First-principles data

At the PBE level, Zr₅SiN₈ (space group F4̄3m) shows a density of 5.508 g/cm^3, a mean NN distance of 2.024 angstrom, a unit cell dimension a of 8.959 angstrom and a mean first-shell distance ⟨R⟩ for the Zr site of 2.204 angstrom.

At the PBEsol level, AlMgLiF₆ (space group P312) shows a density of 3.228 g/cm^3, a mean NN distance of 1.858 angstrom, a unit cell dimension a of 4.826 angstrom, a lattice constant c of 4.392 angstrom and a Mg-site bond length averaged over the 6 nearest neighbours of 2.020 angstrom.

At the PBEsol level, Pd₃Ni₃Sb₂ (space group I4̄m2) shows a density of 10.74 g/cm^3, a mean NN distance of 2.654 angstrom, a unit cell dimension a of 3.860 angstrom, a lattice constant c of 15.34 angstrom and a Ni-site bond length averaged over the 12 nearest neighbours of 2.714 angstrom.

According to rev-vdW-DF2, ZrPbCSe (space group R3m) has a density of 6.940 g/cm^3, a mean NN distance of 2.432 angstrom, a unit cell dimension a of 3.732 angstrom, a lattice constant c of 23.17 angstrom and a Zr-site bond length averaged over the 3 nearest neighbours of 2.217 angstrom.

At the PBE level, InAgNi (space group P6₃/mmc) shows a density of 9.112 g/cm^3, a mean NN distance of 2.703 angstrom, a unit cell dimension a of 4.595 angstrom, a lattice constant c of 5.609 angstrom and an Ag-site bond length averaged over the 11 nearest neighbours of 2.870 angstrom.

Experiment gives La2Se3 (cubic, I-43d) a density of 6.15 g/cm³ (theoretical density). According to PBE+D3(BJ), dilanthanum triselenide (La₂Se₃) (space group R3̄m) has a density of 5.359 g/cm^3, a mean NN distance of 2.934 angstrom, a unit cell dimension a of 4.421 angstrom, a lattice constant c of 28.27 angstrom and a La-site bond length averaged over the 6 nearest neighbours of 3.026 angstrom.

According to PBEsol, PbBi (space group R3̄m) has a density of 10.56 g/cm^3, a mean NN distance of 3.198 angstrom, a unit cell dimension a of 4.513 angstrom, a lattice constant c of 11.13 angstrom and a Pb-site bond length averaged over the 6 nearest neighbours of 3.198 angstrom.

At the PBE level, Sr2LaTaP4 (space group C2/m) shows a density of 5.242 g/cm^3, a mean NN distance of 2.746 angstrom, a unit cell dimension a of 14.06 angstrom, a unit-cell edge length b of 4.005 angstrom, a lattice constant c of 7.082 angstrom and a lattice parameter β (conventional cell) of 100.5 degrees.

At the PBEsol level, Al₃Ag₅Sb₄ (space group Pmm2) shows a density of 7.446 g/cm^3, a mean NN distance of 2.845 angstrom, a unit cell dimension a of 3.981 angstrom, a unit-cell edge length b of 4.002 angstrom, a lattice constant c of 15.50 angstrom and a mean first-shell distance ⟨R⟩ for the Al site of 3.049 angstrom.

According to r2SCAN, CoPd (space group R3̄m) (remark: not the ground state) has a density of 10.29 g/cm^3, a mean NN distance of 2.643 angstrom, a unit cell dimension a of 2.682 angstrom, a lattice constant c of 12.85 angstrom and a Pd-site bond length averaged over the 12 nearest neighbours of 2.662 angstrom.

According to PBE, Ba₃SSe₂ (space group P6̄m2) has a density of 4.617 g/cm^3, a mean NN distance of 3.290 angstrom, a unit cell dimension a of 4.594 angstrom, a lattice constant c of 23.69 angstrom and a Ba-site bond length averaged over the 6 nearest neighbours of 3.307 angstrom.

According to PBE, TiZrSr₂O₆ (space group P4mm) has a density of 5.032 g/cm^3, a mean NN distance of 2.118 angstrom, a unit cell dimension a of 4.047 angstrom and a lattice constant c of 8.268 angstrom.

At the PBEsol level, V2Se5 (space group Pbam) (at 3 GPa) shows a density of 5.650 g/cm^3, a mean NN distance of 2.326 angstrom and a smallest separation between any vanadium atom and another atom of 2.270 angstrom.

According to PBEsol, Ga₃As₂N (space group Cc) has a density of 5.703 g/cm^3, a mean NN distance of 2.129 angstrom, a unit cell dimension a of 6.428 angstrom, a unit-cell edge length b of 11.21 angstrom, a lattice constant c of 6.356 angstrom and a lattice parameter β (conventional cell) of 108.4 degrees.

According to PBE, InYN₂ (space group P4/nmm) has a density of 6.891 g/cm^3, a mean NN distance of 2.307 angstrom, a unit cell dimension a of 3.443 angstrom, a lattice constant c of 9.418 angstrom and an Y-site bond length averaged over the 6 nearest neighbours of 2.422 angstrom.

At the PBE level, ordered CdS₀.₈₇₅Se₀.₁₂₅ (space group P3m1) shows a density of 4.742 g/cm^3, a mean NN distance of 2.568 angstrom, a unit cell dimension a of 4.207 angstrom, a lattice constant c of 27.48 angstrom and a Cd-site bond length averaged over the 4 nearest neighbours of 2.577 angstrom.